DFT results

Q: What does r²SCAN give for Na3CuNb4O12 (space group R-3)?
A: The crystal density is 4.65 g cm⁻³, the formation energy with respect to competing phases is 36 meV/atom and the energy of cohesion is 5.92 eV per atom.

Q: What does r²SCAN give for Rh4Pd2Be5 (space group Cmmm)?
A: The crystal density is 8.88 g cm⁻³, the formation energy with respect to competing phases is 109 meV/atom, the energy of cohesion is 4.95 eV per atom and the density of states at the Fermi energy is 0.49 per eV per atom.

Q: What does r²SCAN give for AlSbSiO6 (space group P42nm)?
A: The crystal density is 5.40 g cm⁻³, the formation energy with respect to competing phases is 65 meV/atom and the energy of cohesion is 5.58 eV per atom.

Task: estimate the r²SCAN result for Na5WSbS8 (space group P-4).
Answer: crystal density 3.04 g cm⁻³, formation energy with respect to competing phases 13 meV/atom and energy of cohesion 3.58 eV per atom

Task: estimate the r²SCAN result for Tb3Pd3Ga8 (space group Imm2).
Answer: crystal density 8.86 g cm⁻³, formation energy with respect to competing phases 33 meV/atom and density of states at the Fermi energy 0.32 per eV per atom

Q: What does r²SCAN+rVV10 give for KIn2AsSe2 (space group R3m)?
A: The crystal density is 4.49 g cm⁻³, the formation energy with respect to competing phases is 220 meV/atom, the energy of cohesion is 3.09 eV per atom and the density of states at the Fermi energy is 0.35 per eV per atom.

Q: What does r²SCAN give for Pa4N6Te (space group I4/mmm)?
A: The crystal density is 10.49 g cm⁻³ and the energy of cohesion is 7.05 eV per atom.

Task: estimate the r²SCAN result for Ce2ZrN3 (space group P-3m1).
Answer: crystal density 7.86 g cm⁻³, formation energy with respect to competing phases 23 meV/atom, energy of cohesion 6.45 eV per atom and density of states at the Fermi energy 0.52 per eV per atom

Q: What does r²SCAN give for TaNb4C5 (space group Immm)?
A: The crystal density is 9.06 g cm⁻³, the formation energy with respect to competing phases is 12 meV/atom, the energy of cohesion is 7.82 eV per atom and the density of states at the Fermi energy is 0.35 per eV per atom.

Task: estimate the r²SCAN+rVV10 result for Rb2PtGe2 (space group P-1).
Answer: crystal density 5.86 g cm⁻³, formation energy with respect to competing phases 98 meV/atom, energy of cohesion 3.44 eV per atom and density of states at the Fermi energy 0.53 per eV per atom

Q: What does r²SCAN+rVV10 give for LiSbTe2 (space group P-3m1)?
A: The crystal density is 5.65 g cm⁻³, the formation energy with respect to competing phases is 27 meV/atom and the energy of cohesion is 2.85 eV per atom.

Q: What does PBEsol give for RuOs (space group Pmma)?
A: The crystal density is 17.79 g cm⁻³, the formation energy with respect to competing phases is -2 meV/atom and the density of states at the Fermi energy is 0.63 per eV per atom.

Task: estimate the r²SCAN result for BaYCuTe3 (space group Cmcm).
Answer: crystal density 5.89 g cm⁻³, formation energy with respect to competing phases -29 meV/atom and energy of cohesion 4.29 eV per atom

Task: estimate the r²SCAN result for Al12O17 (space group P63mc).
Answer: crystal density 3.19 g cm⁻³, formation energy with respect to competing phases 124 meV/atom and energy of cohesion 6.26 eV per atom

Experimentally, BaSe2 (C2/c) has a density of 4.94 g/cm³ (ThC2 type, X-ray diffraction).
Task: estimate the r²SCAN+rVV10 result for barium diselenide (BaSe2) (space group C2/c).
Answer: crystal density 4.96 g cm⁻³, formation energy with respect to competing phases 11 meV/atom and energy of cohesion 4.18 eV per atom

Task: estimate the r²SCAN result for V3N2 (space group R-3c).
Answer: crystal density 6.18 g cm⁻³, formation energy with respect to competing phases 47 meV/atom, energy of cohesion 5.87 eV per atom and density of states at the Fermi energy 0.70 per eV per atom